Relaxed structures from a DFT study of these cases:
- bis(hexafluoroacetylacetonato)copper adsorbed on amorphous SiO2 with 4.1 OH per nm²
- the reaction O-H* + Cu(hfac)2 → O-Cu(hfac)* + Hhfac (Cu(hfac)2 = bis(hexafluoroacetylacetonato)copper) on amorphous SiO2 with 4.1 OH per nm²

They can include metastable forms and reference structures, such as a clean host or a free molecule. Learned potentials proposed many of the starting structures, and made any amorphous part.

A slab (C5CuF6H24O122Si58, net moment 1 μB), relaxed in r2SCAN+rVV10 with the first 68 atoms held:
216
Lattice="16.9037 0 0 -0.0083 17.1644 0 0 0 32.5" pbc="T T F"
H 10.616 1.342 6
H 2.16 9.924 6
H 2.668 0.668 6.221
H 15.612 7.37 6.189
H 7.798 8.538 6.236
H 11.116 9.25 6.221
H 7.156 15.952 6.189
H 16.246 17.12 6.236
O 8.445 7.943 6.618
O 16.893 16.526 6.618
O 2.127 1.013 6.933
O 10.575 9.595 6.933
O 16.772 5.327 7.092
O 8.316 13.909 7.092
H 2.018 3.974 7.212
H 10.465 12.556 7.212
Si 10.798 1.414 7.449
Si 15.903 6.655 7.436
Si 2.342 9.997 7.449
Si 7.447 15.237 7.436
O 12.301 2.023 7.744
Si 9.534 8.569 7.654
O 3.845 10.606 7.744
Si 1.078 17.151 7.654
H 5.013 0.811 7.884
H 13.46 9.394 7.884
Si 1.007 4.649 8.027
Si 9.455 13.231 8.027
O 9.667 2.399 8.086
O 14.518 6.223 8.148
O 2.218 8.501 8.092
O 1.211 10.981 8.086
O 6.062 14.805 8.148
O 10.665 17.083 8.092
O 10.306 7.273 8.21
O 1.85 15.855 8.21
O 16.693 7.598 8.481
O 8.237 16.18 8.481
O 14.925 2.126 8.704
O 6.469 10.708 8.704
O 0.374 0.865 8.784
O 1.732 5.892 8.81
O 8.822 9.447 8.784
O 10.179 14.474 8.81
O 10.386 4.781 8.875
O 1.93 13.363 8.875
Si 13.327 1.973 9.001
O 0.263 3.551 8.951
Si 1.32 7.47 8.968
Si 4.871 10.555 9.001
O 8.71 12.133 8.951
Si 9.767 16.052 8.968
Si 16.445 2.143 9.301
Si 9.608 3.452 9.312
Si 10.824 6.255 9.347
Si 7.989 10.725 9.301
Si 1.152 12.034 9.312
Si 2.368 14.837 9.347
O 13.062 0.506 9.647
O 4.606 9.089 9.647
O 8.096 3.811 9.835
O 16.543 12.393 9.835
O 12.956 3.131 10.101
O 4.5 11.713 10.101
O 10.35 2.717 10.562
O 1.894 11.3 10.562
O 10.039 6.651 10.685
O 1.583 15.233 10.685
Si 5.173 0.864 9.327
Si 13.617 9.45 9.33
O 6.296 1.999 9.462
O 14.745 10.578 9.466
O 12.415 6.214 9.661
Si 14.005 6.529 9.668
O 3.959 14.802 9.661
Si 5.55 15.108 9.67
O 14.195 8.092 9.986
O 5.743 16.673 9.986
O 3.816 1.221 10.14
O 12.258 9.797 10.148
O 1.249 7.869 10.537
O 9.725 16.452 10.538
Si 7.001 2.897 10.571
Si 15.44 11.488 10.575
O 14.9 5.778 10.808
O 6.451 14.359 10.805
O 16.496 1.984 10.903
O 8.038 10.549 10.9
Si 13.219 0.112 11.215
Si 4.741 8.684 11.219
O 5.838 3.768 11.293
O 14.256 12.355 11.271
O 2.119 2.528 11.54
O 6.147 7.973 11.517
O 14.634 16.607 11.496
O 7.908 1.975 11.567
O 16.348 10.583 11.581
O 10.554 11.093 11.558
Si 3.268 1.39 11.657
Si 13.184 3.014 11.701
O 3.524 7.761 11.711
Si 11.714 9.966 11.668
Si 4.717 11.59 11.709
O 12.009 16.345 11.73
O 0.167 4.386 11.753
O 8.61 12.949 11.771
Si 9.465 2.349 11.903
Si 0.574 2.81 11.901
Si 1.004 10.952 11.913
Si 9.007 11.369 11.914
O 14.662 3.524 12.037
Si 15.536 4.881 12.003
Si 1.956 8.104 11.966
O 6.208 12.085 12.002
Si 7.07 13.445 11.998
Si 10.437 16.673 11.964
O 13.122 1.46 12.102
Si 10.055 7.339 12.144
O 4.659 10.033 12.107
Si 1.598 15.934 12.14
O 11.177 8.525 12.225
O 2.728 17.116 12.215
O 8.621 8.019 12.365
O 0.18 16.647 12.369
O 10.186 1.035 12.496
O 1.728 9.634 12.488
O 4.453 1.989 12.622
O 12.897 10.573 12.625
Si 5.191 3.439 12.748
O 12.19 3.791 12.715
Si 13.6 12.046 12.731
O 3.752 12.38 12.741
Si 7.094 7.834 12.815
Si 15.555 16.476 12.816
O 9.372 3.647 12.854
O 0.923 12.253 12.861
O 1.432 7.178 13.177
O 9.929 15.728 13.16
O 10.2 6.172 13.27
O 12.523 13.119 13.32
O 1.725 14.779 13.27
O 0.39 2.265 13.403
O 4.144 4.527 13.355
O 6.821 6.33 13.356
O 8.803 10.805 13.407
O 15.233 14.999 13.373
O 15.448 5.446 13.516
O 6.957 13.999 13.511
O 6.485 3.595 13.736
O 14.889 12.253 13.713
O 15.285 0.523 13.89
O 6.824 9.022 13.905
Si 9.686 4.791 13.956
Si 1.194 13.405 13.968
Si 12.24 3.705 14.364
Si 6.847 5.066 14.374
Si 3.758 12.31 14.398
Si 15.231 13.715 14.371
Si 16.205 1.761 14.473
Si 7.701 10.297 14.468
H 13.234 1.718 14.575
H 4.617 10.261 14.612
O 3.487 6.709 14.749
Si 1.945 7.263 14.731
O 12.407 2.144 14.837
O 15.26 3.023 14.818
Si 4.105 5.234 14.838
O 6.711 11.534 14.759
Si 10.237 15.794 14.761
O 10.827 4.213 14.924
Si 14.974 4.644 14.873
O 13.358 4.691 14.936
O 8.37 4.987 14.901
O 3.836 10.754 14.885
O 2.352 12.87 14.941
Si 6.519 13.168 14.868
Si 12.467 13.557 14.915
O 16.765 13.631 14.879
H 11.253 0.873 15.009
O 4.903 13.272 14.983
H 2.44 9.452 15.119
O 11.467 14.805 15.069
O 10.629 0.165 15.285
O 5.633 5.319 15.426
O 1.844 8.727 15.364
O 13.985 13.975 15.387
F 4.298 1.667 15.517
O 1.061 6.246 15.646
O 0.165 1.264 15.747
O 8.925 15.663 15.655
O 3.127 4.402 15.843
O 8.562 9.857 15.766
H 11.151 11.941 15.79
O 12.035 12.312 15.844
H 3.164 3.442 15.864
H 1.566 5.472 15.943
H 7.899 14.508 15.998
Cu 8.809 0.34 16.127
H 16.396 5.832 16.073
O 7.294 13.728 16.134
O 15.567 5.323 16.183
O 6.917 0.355 16.322
H 16.621 0.914 16.519
H 8.112 9.65 16.586
C 4.752 1.182 16.707
C 6.281 1.349 16.762
F 4.375 17.083 16.797
O 9.08 2.06 16.852
C 6.783 2.552 17.248
C 8.154 2.797 17.286
H 6.104 3.3 17.627
F 9.811 4.478 17.6
F 4.131 1.886 17.666
F 7.746 5.069 17.885
C 8.626 4.066 18.02
F 8.719 3.781 19.334

A slab (H24O120Si58), relaxed in r2SCAN+rVV10 with the first 68 atoms held:
202
Lattice="16.9037 0 0 -0.0083 17.1644 0 0 0 32.5" pbc="T T F"
H 10.616 1.342 6
H 2.16 9.924 6
H 2.668 0.668 6.221
H 15.612 7.37 6.189
H 7.798 8.538 6.236
H 11.116 9.25 6.221
H 7.156 15.953 6.189
H 16.245 17.12 6.236
O 8.445 7.943 6.618
O 16.893 16.526 6.618
O 2.127 1.013 6.933
O 10.575 9.595 6.933
O 16.772 5.327 7.092
O 8.316 13.909 7.092
H 2.018 3.974 7.212
H 10.465 12.556 7.212
Si 10.798 1.415 7.449
Si 15.903 6.655 7.436
Si 2.342 9.997 7.449
Si 7.447 15.237 7.436
O 12.301 2.023 7.744
Si 9.534 8.569 7.654
O 3.845 10.605 7.744
Si 1.078 17.151 7.654
H 5.013 0.811 7.884
H 13.461 9.393 7.884
Si 1.007 4.649 8.027
Si 9.455 13.231 8.027
O 9.667 2.399 8.086
O 14.518 6.223 8.148
O 2.218 8.501 8.092
O 1.211 10.981 8.086
O 6.062 14.805 8.148
O 10.665 17.083 8.092
O 10.306 7.273 8.21
O 1.85 15.855 8.21
O 16.693 7.598 8.481
O 8.237 16.18 8.481
O 14.925 2.126 8.704
O 6.469 10.708 8.704
O 0.375 0.865 8.784
O 1.732 5.891 8.81
O 8.822 9.447 8.784
O 10.179 14.474 8.81
O 10.386 4.781 8.875
O 1.93 13.363 8.875
Si 13.327 1.973 9.001
O 0.263 3.551 8.951
Si 1.32 7.47 8.968
Si 4.871 10.555 9.001
O 8.71 12.133 8.951
Si 9.767 16.052 8.968
Si 16.445 2.143 9.301
Si 9.608 3.451 9.312
Si 10.825 6.255 9.347
Si 7.989 10.725 9.301
Si 1.152 12.034 9.312
Si 2.369 14.837 9.347
O 13.062 0.506 9.647
O 4.605 9.089 9.647
O 8.096 3.811 9.835
O 16.543 12.393 9.835
O 12.956 3.131 10.101
O 4.5 11.713 10.101
O 10.351 2.717 10.562
O 1.894 11.3 10.562
O 10.039 6.651 10.685
O 1.583 15.233 10.685
Si 5.178 0.865 9.33
Si 13.624 9.447 9.329
O 6.314 1.986 9.455
O 14.761 10.569 9.455
O 12.415 6.215 9.66
Si 14.006 6.524 9.67
O 3.959 14.797 9.66
Si 5.55 15.105 9.67
O 14.194 8.088 9.988
O 5.739 16.67 9.988
O 3.832 1.234 10.158
O 12.279 9.818 10.157
O 1.255 7.872 10.536
O 9.703 16.454 10.536
Si 7.003 2.893 10.569
Si 15.45 11.475 10.568
O 14.9 5.773 10.81
O 6.442 14.353 10.811
O 16.493 1.977 10.902
O 8.037 10.559 10.902
Si 13.202 0.098 11.215
Si 4.746 8.679 11.215
O 5.819 3.755 11.274
O 14.267 12.338 11.273
O 2.111 2.527 11.548
O 6.161 7.988 11.5
O 10.559 11.109 11.55
O 14.609 16.571 11.501
O 7.908 1.985 11.575
O 16.356 10.568 11.574
Si 3.268 1.398 11.67
Si 13.173 3.003 11.705
O 3.531 7.756 11.714
Si 11.715 9.98 11.669
Si 4.717 11.584 11.705
O 11.979 16.339 11.715
O 0.156 4.373 11.775
O 8.604 12.955 11.777
Si 9.466 2.363 11.91
Si 0.564 2.796 11.912
Si 1.009 10.944 11.91
Si 9.011 11.377 11.913
O 14.652 3.514 12.034
Si 15.523 4.871 12.011
Si 1.962 8.1 11.966
O 6.196 12.093 12.035
Si 7.066 13.451 12.012
Si 10.41 16.682 11.966
O 13.122 1.446 12.104
Si 10.059 7.345 12.143
O 4.664 10.028 12.104
Si 1.602 15.927 12.143
O 11.178 8.538 12.218
O 2.721 17.12 12.218
O 8.627 8.028 12.374
O 0.17 16.609 12.375
O 10.194 1.05 12.49
O 1.738 9.631 12.489
O 4.439 2.003 12.651
Si 5.186 3.455 12.74
O 12.179 3.769 12.724
O 12.887 10.586 12.65
Si 13.635 12.037 12.739
O 3.724 12.351 12.726
O 9.374 3.672 12.846
Si 7.094 7.862 12.813
O 0.918 12.253 12.846
Si 15.542 16.444 12.814
O 1.427 7.173 13.17
O 9.874 15.756 13.17
O 4.139 4.549 13.342
O 10.219 6.186 13.268
O 12.588 13.13 13.343
O 1.763 14.767 13.268
O 0.376 2.225 13.403
O 6.79 6.371 13.362
O 8.822 10.806 13.404
O 15.235 14.955 13.365
O 15.42 5.436 13.523
O 6.962 14.016 13.524
O 6.486 3.632 13.713
O 14.933 12.214 13.713
O 15.27 0.489 13.885
O 6.813 9.07 13.883
Si 9.684 4.81 13.956
Si 1.228 13.391 13.956
Si 12.211 3.675 14.377
Si 6.843 5.095 14.366
Si 3.754 12.255 14.378
Si 15.29 13.677 14.367
H 13.042 1.599 14.482
Si 16.178 1.733 14.471
H 4.583 10.179 14.485
Si 7.721 10.314 14.471
Si 1.925 7.25 14.73
Si 10.373 15.832 14.73
O 15.249 3.005 14.807
Si 4.104 5.242 14.832
O 3.47 6.711 14.757
O 6.791 11.585 14.811
Si 12.552 13.823 14.833
O 11.918 15.292 14.758
O 12.32 2.12 14.854
O 10.812 4.23 14.937
Si 14.949 4.619 14.875
O 13.336 4.658 14.948
O 8.366 5.039 14.882
O 3.861 10.7 14.856
O 2.355 12.812 14.937
Si 6.492 13.199 14.877
O 16.813 13.621 14.882
O 4.879 13.237 14.951
H 10.872 0.848 15.131
H 2.418 9.43 15.132
O 10.265 0.131 15.368
O 5.628 5.332 15.421
O 1.808 8.713 15.367
O 14.075 13.911 15.423
O 1.039 6.225 15.631
O 9.486 14.808 15.631
O 0.127 1.234 15.753
O 3.125 4.396 15.828
O 8.571 9.815 15.755
O 11.571 12.978 15.827
H 3.203 3.444 15.909
H 1.544 5.451 15.928
H 11.656 12.027 15.918
H 9.99 14.032 15.925
H 16.371 5.808 16.071
H 7.915 14.388 16.071
O 15.544 5.3 16.186
O 7.089 13.879 16.188
H 16.568 0.945 16.54
H 8.11 9.601 16.567

A slab (C5CuF6H24O122Si58, net moment 1 μB), relaxed in r2SCAN+rVV10 with the first 68 atoms held:
216
Lattice="16.9037 0 0 -0.0083 17.1644 0 0 0 32.5" pbc="T T F"
H 10.616 1.342 6
H 2.16 9.924 6
H 2.668 0.668 6.221
H 15.612 7.37 6.189
H 7.798 8.538 6.236
H 11.116 9.25 6.221
H 7.156 15.953 6.189
H 16.245 17.12 6.236
O 8.445 7.943 6.618
O 16.893 16.526 6.618
O 2.127 1.013 6.933
O 10.575 9.595 6.933
O 16.772 5.327 7.092
O 8.316 13.909 7.092
H 2.018 3.974 7.212
H 10.465 12.556 7.212
Si 10.798 1.415 7.449
Si 15.903 6.655 7.436
Si 2.342 9.997 7.449
Si 7.447 15.237 7.436
O 12.301 2.023 7.744
Si 9.534 8.569 7.654
O 3.845 10.605 7.744
Si 1.078 17.151 7.654
H 5.013 0.811 7.884
H 13.461 9.393 7.884
Si 1.007 4.649 8.027
Si 9.455 13.231 8.027
O 9.667 2.399 8.086
O 14.518 6.223 8.148
O 2.218 8.501 8.092
O 1.211 10.981 8.086
O 6.062 14.805 8.148
O 10.665 17.083 8.092
O 10.306 7.273 8.21
O 1.85 15.855 8.21
O 16.693 7.598 8.481
O 8.237 16.18 8.481
O 14.925 2.126 8.704
O 6.469 10.708 8.704
O 0.375 0.865 8.784
O 1.732 5.891 8.81
O 8.822 9.447 8.784
O 10.179 14.474 8.81
O 10.386 4.781 8.875
O 1.93 13.363 8.875
Si 13.327 1.973 9.001
O 0.263 3.551 8.951
Si 1.32 7.47 8.968
Si 4.871 10.555 9.001
O 8.71 12.133 8.951
Si 9.767 16.052 8.968
Si 16.445 2.143 9.301
Si 9.608 3.451 9.312
Si 10.825 6.255 9.347
Si 7.989 10.725 9.301
Si 1.152 12.034 9.312
Si 2.369 14.837 9.347
O 13.062 0.506 9.647
O 4.605 9.089 9.647
O 8.096 3.811 9.835
O 16.543 12.393 9.835
O 12.956 3.131 10.101
O 4.5 11.713 10.101
O 10.351 2.717 10.562
O 1.894 11.3 10.562
O 10.039 6.651 10.685
O 1.583 15.233 10.685
Si 5.173 0.864 9.327
Si 13.613 9.452 9.332
O 6.295 1.999 9.462
O 14.74 10.58 9.468
O 12.415 6.213 9.66
Si 14.004 6.53 9.667
O 3.96 14.802 9.661
Si 5.551 15.108 9.67
O 14.192 8.093 9.986
O 5.743 16.674 9.986
O 3.814 1.22 10.138
O 12.257 9.801 10.155
O 1.247 7.869 10.537
O 9.727 16.452 10.538
Si 7.001 2.896 10.571
Si 15.441 11.488 10.574
O 14.902 5.778 10.804
O 6.453 14.361 10.804
O 16.495 1.984 10.904
O 8.034 10.55 10.899
Si 13.22 0.114 11.216
Si 4.743 8.68 11.218
O 5.839 3.767 11.295
O 14.261 12.361 11.273
O 2.118 2.525 11.54
O 6.145 7.961 11.51
O 14.636 16.612 11.5
O 7.909 1.974 11.566
O 16.347 10.581 11.58
O 10.546 11.09 11.569
Si 3.269 1.388 11.656
Si 13.183 3.016 11.701
O 3.522 7.759 11.709
Si 11.707 9.967 11.674
Si 4.715 11.585 11.71
O 12.011 16.345 11.73
O 0.167 4.384 11.757
O 8.607 12.947 11.775
Si 9.465 2.349 11.903
Si 0.574 2.807 11.903
Si 1.005 10.95 11.912
Si 8.996 11.364 11.925
O 14.661 3.526 12.039
Si 15.536 4.883 12
Si 1.956 8.103 11.965
O 6.202 12.09 12.005
Si 7.068 13.447 12
Si 10.438 16.673 11.964
O 13.122 1.462 12.103
Si 10.053 7.338 12.145
O 4.664 10.028 12.104
Si 1.6 15.933 12.14
O 11.178 8.523 12.231
O 2.729 17.115 12.214
O 8.619 8.014 12.362
O 0.181 16.644 12.373
O 10.188 1.036 12.495
O 1.727 9.633 12.488
O 4.454 1.986 12.62
O 12.893 10.581 12.63
Si 5.191 3.435 12.75
O 12.189 3.793 12.714
Si 13.6 12.053 12.728
O 3.745 12.367 12.745
Si 7.091 7.823 12.811
Si 15.557 16.481 12.82
O 9.373 3.646 12.855
O 0.919 12.253 12.857
O 1.428 7.177 13.175
O 9.931 15.728 13.161
O 10.199 6.17 13.271
O 6.822 6.316 13.345
O 12.533 13.131 13.326
O 1.729 14.777 13.269
O 0.391 2.259 13.403
O 4.14 4.522 13.356
O 8.779 10.794 13.41
O 15.228 15.001 13.374
O 15.444 5.455 13.511
O 6.956 14.006 13.511
O 6.482 3.589 13.74
O 14.884 12.247 13.72
O 15.29 0.528 13.895
O 6.814 9.005 13.899
Si 9.683 4.791 13.958
Si 1.2 13.402 13.964
Si 12.237 3.708 14.362
Si 6.845 5.062 14.374
Si 3.76 12.303 14.403
Si 15.237 13.716 14.367
H 13.221 1.711 14.548
Si 16.203 1.772 14.478
Si 7.678 10.276 14.475
O 3.484 6.707 14.746
Si 1.944 7.26 14.729
H 4.651 10.277 14.712
O 12.409 2.147 14.836
O 15.258 3.036 14.816
Si 4.104 5.233 14.837
O 6.712 11.538 14.754
Si 10.237 15.798 14.761
O 10.826 4.212 14.926
O 13.352 4.7 14.933
Si 14.968 4.656 14.868
O 8.368 4.982 14.903
O 3.836 10.753 14.904
O 2.351 12.864 14.941
Si 6.518 13.168 14.864
Si 12.47 13.579 14.915
O 16.769 13.625 14.874
H 11.239 0.881 15.011
O 4.902 13.274 14.979
H 2.449 9.443 15.129
O 11.487 14.831 15.067
O 10.615 0.173 15.285
O 5.631 5.317 15.424
O 1.839 8.724 15.362
O 13.999 13.966 15.397
F 4.27 1.666 15.51
O 1.058 6.241 15.641
O 8.928 15.654 15.657
O 0.148 1.29 15.768
O 3.124 4.402 15.844
O 8.393 9.726 15.814
O 11.877 12.383 15.832
H 3.164 3.442 15.866
H 1.568 5.467 15.936
H 7.903 14.498 15.999
Cu 8.792 0.33 16.126
H 16.395 5.834 16.069
O 7.291 13.723 16.135
O 15.557 5.34 16.179
H 12.488 11.737 16.191
O 6.901 0.325 16.314
H 8.842 10.362 16.375
H 16.609 1.192 16.612
C 4.727 1.138 16.681
C 6.254 1.315 16.747
F 4.358 17.035 16.722
O 9.046 2.05 16.851
C 6.743 2.522 17.235
C 8.112 2.779 17.282
H 6.056 3.264 17.611
F 9.75 4.477 17.598
F 4.099 1.802 17.665
F 7.679 5.04 17.895
C 8.571 4.049 18.02
F 8.674 3.756 19.332

A slab (C5CuF6H24O122Si58, net moment 1 μB), relaxed in r2SCAN+rVV10 with the first 68 atoms held:
216
Lattice="16.9037 0 0 -0.0083 17.1644 0 0 0 32.5" pbc="T T F"
H 10.616 1.342 6
H 2.16 9.924 6
H 2.668 0.668 6.221
H 15.612 7.37 6.189
H 7.798 8.538 6.236
H 11.116 9.25 6.221
H 7.156 15.952 6.189
H 16.246 17.12 6.236
O 8.445 7.943 6.618
O 16.893 16.526 6.618
O 2.127 1.013 6.933
O 10.575 9.595 6.933
O 16.772 5.327 7.092
O 8.316 13.909 7.092
H 2.018 3.974 7.212
H 10.465 12.556 7.212
Si 10.798 1.414 7.449
Si 15.903 6.655 7.436
Si 2.342 9.997 7.449
Si 7.447 15.237 7.436
O 12.301 2.023 7.744
Si 9.534 8.569 7.654
O 3.845 10.606 7.744
Si 1.078 17.151 7.654
H 5.013 0.811 7.884
H 13.46 9.394 7.884
Si 1.007 4.649 8.027
Si 9.455 13.231 8.027
O 9.667 2.399 8.086
O 14.518 6.223 8.148
O 2.218 8.501 8.092
O 1.211 10.981 8.086
O 6.062 14.805 8.148
O 10.665 17.083 8.092
O 10.306 7.273 8.21
O 1.85 15.855 8.21
O 16.693 7.598 8.481
O 8.237 16.18 8.481
O 14.925 2.126 8.704
O 6.469 10.708 8.704
O 0.374 0.865 8.784
O 1.732 5.892 8.81
O 8.822 9.447 8.784
O 10.179 14.474 8.81
O 10.386 4.781 8.875
O 1.93 13.363 8.875
Si 13.327 1.973 9.001
O 0.263 3.551 8.951
Si 1.32 7.47 8.968
Si 4.871 10.555 9.001
O 8.71 12.133 8.951
Si 9.767 16.052 8.968
Si 16.445 2.143 9.301
Si 9.608 3.452 9.312
Si 10.824 6.255 9.347
Si 7.989 10.725 9.301
Si 1.152 12.034 9.312
Si 2.368 14.837 9.347
O 13.062 0.506 9.647
O 4.606 9.089 9.647
O 8.096 3.811 9.835
O 16.543 12.393 9.835
O 12.956 3.131 10.101
O 4.5 11.713 10.101
O 10.35 2.717 10.562
O 1.894 11.3 10.562
O 10.039 6.651 10.685
O 1.583 15.233 10.685
Si 5.174 0.865 9.327
Si 13.612 9.452 9.332
O 6.298 1.998 9.46
O 14.74 10.581 9.467
O 12.415 6.214 9.661
Si 14.004 6.53 9.667
O 3.959 14.802 9.661
Si 5.551 15.108 9.67
O 14.192 8.093 9.986
O 5.743 16.674 9.986
O 3.818 1.224 10.141
O 12.257 9.802 10.155
O 1.247 7.87 10.537
O 9.727 16.452 10.538
Si 7.002 2.895 10.571
Si 15.441 11.488 10.574
O 14.901 5.779 10.806
O 6.454 14.362 10.804
O 16.495 1.984 10.903
O 8.033 10.549 10.899
Si 13.219 0.113 11.215
Si 4.743 8.68 11.218
O 5.838 3.764 11.295
O 14.26 12.361 11.273
O 2.119 2.528 11.538
O 6.145 7.961 11.511
O 14.635 16.609 11.497
O 7.91 1.974 11.566
O 16.347 10.581 11.581
O 10.545 11.089 11.57
Si 3.269 1.391 11.657
Si 13.184 3.016 11.701
O 3.522 7.76 11.709
Si 11.707 9.967 11.674
Si 4.716 11.585 11.71
O 12.01 16.345 11.731
O 0.168 4.385 11.756
O 8.608 12.946 11.776
Si 9.465 2.349 11.903
Si 0.575 2.808 11.902
Si 1.004 10.95 11.912
Si 8.996 11.363 11.925
O 14.662 3.526 12.037
Si 15.537 4.883 12.001
Si 1.956 8.104 11.965
O 6.202 12.091 12.004
Si 7.069 13.447 12
Si 10.437 16.672 11.964
O 13.123 1.461 12.102
Si 10.054 7.337 12.145
O 4.666 10.028 12.104
Si 1.6 15.933 12.14
O 11.179 8.522 12.23
O 2.727 17.116 12.214
O 8.62 8.015 12.361
O 0.179 16.64 12.374
O 10.188 1.035 12.496
O 1.727 9.634 12.488
O 4.451 1.988 12.626
O 12.893 10.58 12.631
O 12.191 3.793 12.714
Si 13.6 12.052 12.728
O 3.745 12.367 12.745
Si 5.191 3.437 12.75
Si 7.093 7.822 12.811
Si 15.554 16.479 12.818
O 9.374 3.646 12.855
O 0.917 12.254 12.856
O 1.429 7.178 13.176
O 9.929 15.728 13.161
O 10.2 6.17 13.271
O 6.826 6.315 13.344
O 12.533 13.129 13.328
O 1.731 14.778 13.27
O 0.391 2.259 13.402
O 4.144 4.528 13.353
O 8.779 10.793 13.411
O 15.223 15.001 13.375
O 15.446 5.452 13.513
O 6.955 14.007 13.511
O 6.484 3.589 13.741
O 14.885 12.247 13.72
O 15.286 0.527 13.892
O 6.816 9.004 13.9
Si 9.685 4.79 13.958
Si 1.199 13.403 13.963
Si 12.24 3.707 14.362
Si 6.848 5.062 14.375
Si 3.76 12.303 14.402
Si 15.236 13.715 14.368
H 13.225 1.711 14.545
Si 16.204 1.767 14.475
Si 7.677 10.276 14.476
O 3.486 6.709 14.747
Si 1.945 7.262 14.73
H 4.648 10.274 14.706
O 12.412 2.146 14.834
O 15.261 3.032 14.816
Si 4.106 5.236 14.836
O 6.709 11.537 14.75
Si 10.236 15.8 14.762
O 10.828 4.211 14.925
O 13.356 4.697 14.934
Si 14.971 4.652 14.87
O 8.37 4.981 14.904
O 3.835 10.752 14.903
O 2.349 12.86 14.939
Si 6.517 13.168 14.864
Si 12.468 13.578 14.916
O 16.769 13.628 14.874
H 11.244 0.881 15.009
O 4.901 13.274 14.979
H 2.45 9.446 15.129
O 11.486 14.831 15.067
O 10.619 0.174 15.284
O 5.633 5.32 15.423
O 1.84 8.727 15.362
O 13.997 13.963 15.398
F 4.289 1.679 15.539
O 1.059 6.245 15.643
O 8.928 15.66 15.66
O 0.157 1.276 15.756
O 3.127 4.402 15.839
O 8.389 9.73 15.817
O 11.871 12.385 15.834
H 3.175 3.442 15.865
H 1.566 5.471 15.94
H 7.901 14.496 16.002
Cu 8.804 0.339 16.132
H 16.398 5.833 16.068
O 7.294 13.719 16.134
O 15.562 5.336 16.179
H 12.474 11.726 16.18
O 6.914 0.352 16.332
H 8.833 10.37 16.378
H 16.61 1.058 16.573
C 4.751 1.18 16.722
C 6.279 1.347 16.771
F 4.374 17.081 16.8
O 9.078 2.059 16.855
C 6.782 2.551 17.254
C 8.154 2.796 17.291
H 6.104 3.299 17.635
F 9.813 4.474 17.606
F 4.134 1.873 17.692
F 7.748 5.068 17.884
C 8.625 4.066 18.023
F 8.714 3.782 19.338
